{"compound": "amorphous Si3N4 with 4.3×10¹⁴ cm⁻² NH2 and 4.3×10¹⁴ cm⁻² NH", "system": "reaction N-H* + Hf(NMe2)4 → N-Hf(NMe2)3* + HNMe2 (Hf(NMe2)4 = tetrakis(dimethylamido)hafnium) at a full inhibitor layer of trichloro(propyl)silane (bound by Si(nPr)Cl3 + H* → SiC3H7Cl2* + HCl; 2.6 per nm²), 1.16 nm² supercell, gas pressure 10 Pa", "method": "transition-state theory on optB88-vdW//r²SCAN+rVV10", "remark": "not checked against measurements; an unconfirmed saddle; its edge-sharing tetrahedra may be unusually reactive; one patch of a glass that a learned potential made; the slab has a lower form; with estimated vibrations", "Arrhenius activation energy of the reaction from the adsorbed state at 250 °C [eV]": 2.49, "common logarithm of the forward reaction rate coefficient (per second, from the adsorbed state) at 250 °C": -15.4, "log10 of the backward rate constant (s⁻¹) at 250 °C": 8.5, "lg of the reactive collision probability at the surface at 250 °C": -25.1}
{"compound": "the Σ3 (11-1)/(-1-15)[1-10] asymmetric tilt grain boundary in rock-salt TaC", "method": "r²SCAN + Landauer transport", "remark": "this method missed its lab check on pure metals' clean boundaries; may not be converged", "areal resistance [fΩ m²]": 2.79, "1 − T̄ for electrons incident from the (11-1) grain (T̄ = mean transmission probability) [%]": 76.5, "1 − T̄ for electrons incident from the (-1-15) grain (T̄ = mean transmission probability) [%]": 73.6, "Landauer conductance per unit cross-sectional area [×10¹⁵ S/m²]": 0.2687}
{"compound": "Al3Sc", "space_group": "Pm-3m", "system": "Al-Sc divacancy", "method": "RPBE + transition-state theory with r²SCAN vibrations", "remark": "the same calculation in r2SCAN missed its lab check on diffusion in compounds; a lower path may exist", "log₁₀ of the defect's own diffusivity (cm²/s, not multiplied by defect concentration) at 300 °C": -16.5}
{"compound": "aluminum nitride", "space_group": "P6_3mc, #186", "system": "substitutional In on the Al site at a pure-edge threading dislocation (b = a), Burgers vector 1/3⟨11-20⟩, line along [0001], glide plane (1-100), core structure: 4 ring, one defect per 10.0 Å of line", "method": "HSE06 on r²SCAN geometries", "remark": "not checked against measurements", "lowest-formation-energy charge state in the dislocation core, EF at midgap [e]": 0.00, "stable q (bulk site, EF − EV = Eg/2) [e]": 0.00}
{"compound": "gas-phase dissociative electron attachment e⁻ + HtBu-amd → (CH3)3CNHC(CH2)NC(CH3)3⁻ + H", "system": "parent molecule: N,N'-di-tert-butylacetamidine", "method": "ωB97M-V//ωB97X-D3(BJ)", "remark": "not checked against measurements", "0 K thermochemical limit for the reaction [eV]": 2.67}
{"compound": "CuAu-I Ga0.5Al0.5As", "system": "K in an interstitial position, atomically ordered alloy", "method": "DD-RSH-CAM", "shortest K–Ga separation, defect charge +1 [Å]": 2.72}
{"compound": "hydroxylated m-ZrO2(-111) slab with 4.5 bridge-bonded OH per nm² of surface", "system": "O atom (bonded to Ru; accepting an H bond from O; one of 2 alike) of intact adsorbed RuO4, surface coverage 0.75 nm⁻²", "method": "r²SCAN+rVV10", "remark": "a bond of the surface opens", "interatomic distance between bonded O and Ru atoms [Å]": 1.71, "H···A hydrogen-bond length (accepted from O) [Å]": 1.83, "vertical distance above the highest heavy atom of the adsorbate-free surface [Å]": 1.6}
{"compound": "gas-phase dissociation SiCl2(NMe3)⁺ → SiCl2⁺ + NMe3", "method": "ωB97M-V//ωB97X-D3(BJ)", "remark": "not checked against measurements", "dissociation energy at 0 K [eV]": 3.36}